Simulation summary

Within HSE06, the Mn interstitial neighboring a substitutional Au atom in Si (charge +1, spin 3/2, about C3v symmetry, nucleus: Si with 4 Si at 2.33 to 2.36 Å, 6.01 Å from the atom with the most spin, mean of 3 alike) (remark: may be spin-contaminated; sensitive to the k-mesh) is found to have a net spin on the atom (in its Voronoi cell) of -0.021 electrons, a net s spin on the atom (in its PAW sphere) of -0.001 electrons and a net p spin on the atom (in its PAW sphere) of -0.010 electrons.

The reaction H(surface) + 1/2 Cl2(g) → Cl(surface) + 1/2 H2(g) on diamond(111), with one H on each top C atom, after replacing 1.1 H per nm² by Cl (0.88 nm² cell) was studied in RPBE//r²SCAN+rVV10 (remark: r2SCAN+rVV10 missed its lab check on metals), where its mean reaction energy (from zero up to this coverage) equals 0.07 eV.